First-principles data

crystal, system, method, remark, segregation energy from a substitutional site in bulk Cu (negative if bound) [eV]
Sc at the Σ9 symmetric tilt grain boundary with [1-10] tilt axis and (221) habit plane in fcc Cu, "solute replacing Cu at 3.4 Å from the GB plane, coverage of 1 atom per 0.77 nm²", r2SCAN, this method missed its lab check, -0.17